zinc-blende lithium fluoride was studied in the relaxation of a second structure type (r²SCAN+rVV10), where its DFT bandgap shift ΔEg on going to the rocksalt phase equals 1.75 eV and its ΔV/V for the transformation to the NaCl-type structure equals -19.6 %.